Within r²SCAN, a (110)-oriented ordered Mg0.5Cd0.5Te surface (space group I-42d) (d_slab = 11.4 Å) is found to have an IP of 5.8 eV.

Within GGA-PBE, the (010) surface of AgBiS (space group Pnma) (4.4 Å film) is found to have an IP of 5.1 eV.

Within r²SCAN, a (11-20)-oriented ordered Mg0.5Hg0.5Se0.5Te0.5 surface (space group R3m) (d_slab = 8.9 Å) is found to have an IP of 5.7 eV.

a (10-10)-oriented ordered Mg0.5Zn0.5O surface (space group R-3m) (d_slab = 5.2 Å) was studied in DFT-LDA, where its IP equals 4.3 eV.

The (010) surface of Pb5S3Se2 (space group Immm) (6.1 Å film) was studied in PW91, where its IP equals 4.5 eV.

An atomically thin sheet of boron nitride was studied in r2SCANh, where its IP equals 6.5 eV.

Within HSEsol, a (11-20)-oriented yttrium monoaluminate surface (space group R-3c) (d_slab = 10.5 Å) is found to have an IP of 7.6 eV.

An atomically thin sheet of beta-gallium monotelluride (3-layer slab) was studied in r2SCAN+D3(BJ), where its IP equals 5.0 eV. Experiment gives GaTe (C2/m) an ionisation energy of 4.95 eV.

a (100)-oriented rutile magnesium difluoride surface (d_slab = 11.6 Å) was studied in DFT-LDA, where its IP equals 9.8 eV.

Within GGA-PBEsol, a (11-20)-oriented magnesium germanium nitride surface (space group P3m1) (d_slab = 4.8 Å) is found to have an IP of 5.3 eV.

Within GGA-PBEsol, a (110)-oriented ordered Hf0.5Zr0.5O2 surface (space group I4_1/a) (d_slab = 7.1 Å) is found to have an IP of 5.8 eV.

Within GGA-PBEsol, the (010) surface of Sc3In2N5 (space group Immm) (4.6 Å film) is found to have an IP of 4.0 eV.

Within r2SCAN+rVV10, a (11-20)-oriented ordered YSc0.5Ga0.5N2 surface (space group R3m) (d_slab = 6.6 Å) is found to have an IP of 3.5 eV.

Within rev-vdW-DF2, an atomically thin sheet of aluminium monoselenide (space group C2/m) (1 layer thick) is found to have an IP of 5.3 eV.

Within GGA-PBEsol, a (0001)-oriented α-quartz silicon(IV) oxide surface (space group P3_221) (d_slab = 10.9 Å) is found to have an IP of 8.4 eV. In the lab, SiO2 (amorphous) shows an ionisation energy of 9.4 eV.

An atomically thin sheet of ordered GaTe0.5Se0.5 (space group P3m1) (2-layer slab) was studied in PBE+D3(BJ), where its IP equals 4.9 eV.

A (100)-oriented film of titanium(IV) oxide (roughly 9 angstroms thick) was studied in r²SCAN, where its IP equals 8.1 eV.

A (110)-oriented film of gallium monoarsenide (~10 Å thick, outermost As replaced by Sb) was studied in GGA-PBE, where its IP equals 4.5 eV.

Within HSE03, a (11-20)-oriented ordered Sc0.5Ga0.5N surface (space group P3m1) (d_slab = 6.7 Å) is found to have an IP of 4.9 eV.

Within DFT-LDA, a sheet of Cd2AsI (space group P3m1) (1 layer) (remark: doubtful) is found to have an IP of 4.4 eV.

a (0001)-oriented β-trisilicon tetranitride surface (d_slab = 5.8 Å) was studied in DFT-LDA, where its IP equals 6.3 eV.

Within GGA-PBEsol, a (11-20)-oriented ordered Cd0.5Zn0.5O surface (space group P3m1) (d_slab = 10.1 Å) is found to have an IP of 5.8 eV.

An atomically thin sheet of Sb6STe8 (space group C2/m) (1 layer thick) was studied in DFT-LDA, where its IP equals 5.0 eV.

A sheet of Pt4SeS7 (space group P3m1) (1 layer) was studied in DFT-LDA (remark: doubtful), where its IP equals 6.5 eV.

a (110)-oriented stannic sulfide surface (space group I-42d) (d_slab = 10.9 Å) was studied in HSE06@PBE, where its IP equals 7.3 eV. Experiment gives SnS2 (P-3m1) an ionisation energy of 6.54 eV.

Within GGA-PBEsol, a (110) film of TlI (about 15 Å thick, with In for the outermost Tl) is found to have an IP of 5.0 eV.

a (100)-oriented bismuth indate surface (space group Pnma) (d_slab = 12.2 Å) was studied in GGA-PBEsol, where its IP equals 5.9 eV.

Within GGA-PBEsol, a (100)-oriented ordered Ga0.6Al0.4Sb surface (space group Imm2) (d_slab = 6.5 Å) is found to have an IP of 4.7 eV.

Within PBE+D3(BJ), a (100)-oriented ordered Ge0.5Si0.5O2 surface (space group Cmmm) (d_slab = 12.3 Å) is found to have an IP of 8.0 eV.

Within GGA-PBEsol, a (010)-oriented InGa2Al3As6 surface (space group Cm) (d_slab = 6.1 Å) is found to have an IP of 5.3 eV.

a (110)-oriented indium monoantimonide-I surface (d_slab = 9.1 Å) was studied in r²SCAN, where its IP equals 4.8 eV. As measured, it has an ionisation energy of 4.77 eV (single crystal, (110) face, 300 K, p-type, 5e14 cm-3, photoelectric emission).

Within PBE+D3, the (100) surface of SnCO4 (space group I-4) (7.3 Å film) is found to have an IP of 8.1 eV.